NpIBrF (R3m)
functional: r2SCAN+rVV10 shifted to the HSE06 gap
E$_{onset}$ (direct absorption, α = 1/μm): 3.27 eV
calculated optical absorption onset relative to E$_{g}$: 0.02 eV
E$_{onset}$ (direct absorption, α = 10/μm): 3.30 eV
direct optical absorption coefficient α at λ = 589 nm: 0.00 per μm
maximum theoretical PV efficiency for a 0.5-micrometer-thick absorber (direct absorption only): 2.3 %

FeMnMg$_{30}$O$_{32}$ (P4/mmm, no. 123)
functional: r2SCAN+U shifted to the HSE06 gap
E$_{onset}$ (direct absorption, α = 1/μm): 4.81 eV
calculated optical absorption onset relative to E$_{g}$: 1.04 eV
E$_{onset}$ (direct absorption, α = 10/μm): 6.34 eV
direct optical absorption coefficient α at λ = 589 nm: 0.00 per μm
maximum theoretical PV efficiency for a 0.5-micrometer-thick absorber (direct absorption only): 0.0 %

Cs3Sr2CaCl9 (P-3m1)
functional: r2SCAN+rVV10 shifted to the HSE06 gap
E$_{onset}$ (direct absorption, α = 1/μm): 6.76 eV
calculated optical absorption onset relative to E$_{g}$: 0.22 eV
E$_{onset}$ (direct absorption, α = 10/μm): 7.39 eV
direct optical absorption coefficient α at λ = 589 nm: 0.00 per μm
maximum theoretical PV efficiency for a 0.5-micrometer-thick absorber (direct absorption only): 0.0 %

PdKRbCl$_{4}$ (Pmmm, no. 47)
functional: r2SCAN+rVV10 shifted to the HSE06 gap
E$_{onset}$ (direct absorption, α = 1/μm): 4.53 eV
calculated optical absorption onset relative to E$_{g}$: 1.37 eV
E$_{onset}$ (direct absorption, α = 10/μm): 4.85 eV
direct optical absorption coefficient α at λ = 589 nm: 0.00 per μm
maximum theoretical PV efficiency for a 0.5-micrometer-thick absorber (direct absorption only): 0.2 %